Task: estimate the DFT-r2SCAN result for CuPt2La (space group R-3m, #166).
Answer: plasma frequency 4.76 eV, rms Fermi velocity 6.49 ×10⁵ m/s, resistivity times mean free path 14.7 ×10⁻¹⁶ Ω m², lowest plasma frequency 3.64 eV, highest plasma frequency 5.23 eV and resistivity times mean free path along best axis 12.4 ×10⁻¹⁶ Ω m²

Task: estimate the DFT-r2SCAN result for Ir6Zn5Ge (space group Cmmm).
Answer: plasma frequency 6.76 eV, rms Fermi velocity 9.11 ×10⁵ m/s, resistivity times mean free path 10.0 ×10⁻¹⁶ Ω m², lowest plasma frequency 6.56 eV, highest plasma frequency 6.91 eV and resistivity times mean free path along best axis 9.64 ×10⁻¹⁶ Ω m²

Q: What does DFT-r2SCAN give for Al5PtV6 (space group Immm, #71)?
A: The plasma frequency is 2.76 eV, the rms Fermi velocity is 3.48 ×10⁵ m/s, the resistivity times mean free path is 23.5 ×10⁻¹⁶ Ω m², the lowest plasma frequency is 2.11 eV, the highest plasma frequency is 3.53 eV and the resistivity times mean free path along best axis is 14.3 ×10⁻¹⁶ Ω m².

Task: estimate the DFT-r2SCAN result for Zr2Hf (space group Cmcm, #63).
Answer: plasma frequency 3.77 eV, rms Fermi velocity 4.36 ×10⁵ m/s, resistivity times mean free path 16.0 ×10⁻¹⁶ Ω m², lowest plasma frequency 3.14 eV, highest plasma frequency 4.25 eV and resistivity times mean free path along best axis 11.6 ×10⁻¹⁶ Ω m²

Q: What does r²SCAN+U give for IrMnO4 (space group I4_1md, #109)?
A: The plasma frequency is 1.75 eV, the rms Fermi velocity is 2.01 ×10⁵ m/s, the resistivity times mean free path is 36.1 ×10⁻¹⁶ Ω m², the lowest plasma frequency is 1.45 eV, the highest plasma frequency is 1.88 eV and the resistivity times mean free path along best axis is 31.5 ×10⁻¹⁶ Ω m².

Task: estimate the DFT-r2SCAN result for Sc6Ru5As (space group Immm).
Answer: plasma frequency 4.11 eV, rms Fermi velocity 5.73 ×10⁵ m/s, resistivity times mean free path 17.9 ×10⁻¹⁶ Ω m², lowest plasma frequency 2.58 eV, highest plasma frequency 5.88 eV and resistivity times mean free path along best axis 9.85 ×10⁻¹⁶ Ω m²

Q: What does DFT-r2SCAN give for Pt14PdSb (space group Cmmm, #65)?
A: The plasma frequency is 6.48 eV, the rms Fermi velocity is 4.91 ×10⁵ m/s, the resistivity times mean free path is 6.30 ×10⁻¹⁶ Ω m², the lowest plasma frequency is 5.79 eV, the highest plasma frequency is 6.83 eV and the resistivity times mean free path along best axis is 5.77 ×10⁻¹⁶ Ω m².

Q: What does r²SCAN+rVV10 give for PuPa2S6 (space group C2/m, #12)?
A: The plasma frequency is 0.41 eV, the rms Fermi velocity is 0.50 ×10⁵ m/s, the resistivity times mean free path is 156 ×10⁻¹⁶ Ω m², the lowest plasma frequency is 0.13 eV, the highest plasma frequency is 0.60 eV and the resistivity times mean free path along best axis is 75.6 ×10⁻¹⁶ Ω m².

Q: What does DFT-r2SCAN give for Pb3CuZr5 (space group P6_3/mcm, #193)?
A: The plasma frequency is 2.69 eV, the rms Fermi velocity is 2.95 ×10⁵ m/s, the resistivity times mean free path is 21.4 ×10⁻¹⁶ Ω m², the lowest plasma frequency is 1.67 eV, the highest plasma frequency is 4.01 eV and the resistivity times mean free path along best axis is 10.4 ×10⁻¹⁶ Ω m².

Task: estimate the DFT-r2SCAN result for Ga3Pt4Y2Ge (space group P-4m2, #115).
Answer: plasma frequency 3.93 eV, rms Fermi velocity 6.27 ×10⁵ m/s, resistivity times mean free path 20.2 ×10⁻¹⁶ Ω m², lowest plasma frequency 2.02 eV, highest plasma frequency 4.60 eV and resistivity times mean free path along best axis 14.7 ×10⁻¹⁶ Ω m²

Q: What does DFT-r2SCAN give for Fe5Cr (space group Cmmm, #65)?
A: The plasma frequency is 3.99 eV, the rms Fermi velocity is 3.62 ×10⁵ m/s, the resistivity times mean free path is 12.4 ×10⁻¹⁶ Ω m², the lowest plasma frequency is 3.44 eV, the highest plasma frequency is 4.45 eV and the resistivity times mean free path along best axis is 10.7 ×10⁻¹⁶ Ω m².

Q: What does DFT-r2SCAN give for TaNb4Mn5 (space group P4/mmm)?
A: The plasma frequency is 4.75 eV, the rms Fermi velocity is 6.61 ×10⁵ m/s, the resistivity times mean free path is 14.8 ×10⁻¹⁶ Ω m², the lowest plasma frequency is 4.51 eV, the highest plasma frequency is 4.86 eV and the resistivity times mean free path along best axis is 14.2 ×10⁻¹⁶ Ω m².

Task: estimate the DFT-r2SCAN result for Nb2NiPd (space group P4/mmm).
Answer: plasma frequency 5.76 eV, rms Fermi velocity 4.59 ×10⁵ m/s, resistivity times mean free path 7.28 ×10⁻¹⁶ Ω m², lowest plasma frequency 5.28 eV, highest plasma frequency 5.99 eV and resistivity times mean free path along best axis 6.94 ×10⁻¹⁶ Ω m²

Task: estimate the DFT-r2SCAN result for Co3Sc2 (space group Immm, #71).
Answer: plasma frequency 3.04 eV, rms Fermi velocity 3.01 ×10⁵ m/s, resistivity times mean free path 18.0 ×10⁻¹⁶ Ω m², lowest plasma frequency 1.90 eV, highest plasma frequency 3.52 eV and resistivity times mean free path along best axis 13.0 ×10⁻¹⁶ Ω m²

Task: estimate the DFT-r2SCAN result for Ca3Pt3Ge (space group C2/m).
Answer: plasma frequency 3.27 eV, rms Fermi velocity 4.78 ×10⁵ m/s, resistivity times mean free path 23.8 ×10⁻¹⁶ Ω m², lowest plasma frequency 2.24 eV, highest plasma frequency 3.97 eV and resistivity times mean free path along best axis 18.0 ×10⁻¹⁶ Ω m²

Q: What does DFT-r2SCAN give for Al3CuNi2 (space group P4/mmm, #123)?
A: The plasma frequency is 6.53 eV, the rms Fermi velocity is 8.09 ×10⁵ m/s, the resistivity times mean free path is 9.76 ×10⁻¹⁶ Ω m², the lowest plasma frequency is 5.57 eV, the highest plasma frequency is 6.96 eV and the resistivity times mean free path along best axis is 8.84 ×10⁻¹⁶ Ω m².